DFT results

With HISS, we obtain for a (010)-oriented In₂Ga₂STe₅ surface in Cm (8.3-Å-thick slab) an ionization potential of 6.19 eV.
Calculations on the (100) surface of Zn2SiO4 in I-42m (11.8 Å film) with r²SCAN yield an ionization potential of 8.02 eV.
Calculations on an atomically thin sheet of oxovanadium(V) phosphate with r²SCAN yield an ionization potential of 8.04 eV.
With r²SCAN, we obtain for the (11-20) surface of SrMnF6 in R-3m (7.1 Å film) an ionization potential of 9.18 eV.
Calculations on a (001)-oriented KLiCu₂Cl₄ surface in I222 (12.0-Å-thick slab) with PBEsol yield an ionization potential of 5.34 eV.
Calculations on a (112̄0)-oriented Cd₃Hg₂S₂Te₃ surface in R3m (8.8-Å-thick slab) with HISS yield an ionization potential of 6.06 eV.
With HSE06@PBE, we obtain for a (010)-oriented barium disulfide surface in C2/c (9.4-Å-thick slab) an ionization potential of 5.03 eV.
With HSE06, we obtain for the (010) surface of Cd3S2Se in Cc (3.6 Å film) an ionization potential of 6.28 eV.
Calculations on the (100) surface of RbKSb2S4 in C2 (11.4 Å film) with HSE06 yield an ionization potential of 5.25 eV.
Calculations on a (010)-oriented SrCa₂Te₃ surface in Immm (9.6-Å-thick slab) with SCAN+rVV10 yield an ionization potential of 4.81 eV.
With HSEsol, we obtain for an atomically thin sheet of HfSnSe₄ in P2₁/m (1 monolayer) an ionization potential of 6.38 eV.
Calculations on a (100)-oriented CaAgAsO₄ surface in I4̄ (8.4-Å-thick slab) with PBEsol yield an ionization potential of 5.78 eV.